compound & symmetry & theory & total magnetic moment per atom [μB per atom] \\
\hline
monoclinic MnCr$_4$VS$_8$ & C2/m & r2SCAN & 0.00 \\
ZrTiN2Cl2 & Pmm2 & r2SCAN+rVV10 & 0.00 \\
tetragonal EuClF & P4/nmm & r2SCAN & 2.33 \\
SrRhH7 & C2 & r2SCAN & 0.00 \\
KSrAs & P63/mmc & optB86b-vdW & 0.00 \\
trigonal Cs$_3$Bi$_2$I$_6$Cl$_3$ & P-3m1 & r2SCAN & 0.00 \\
monoclinic Li$_3$FeO$_4$ & C2/m & r2SCAN+U & 0.00 \\
tetragonal HgAu$_2$S$_2$ & P4$_1$ & r2SCAN+rVV10 & 0.00 \\
trigonal KAg$_3$Cd(CN)$_6$ & P312 & r2SCAN & 0.00 \\
cubic ZnCr$_2$Se$_2$S$_2$ & F-43m & r2SCAN & 0.00 \\
NaSbS2 & Pm & r2SCAN+rVV10 & 0.00 \\
monoclinic CaCo$_2$O$_4$ & Pm & r2SCAN+rVV10 & 0.00 \\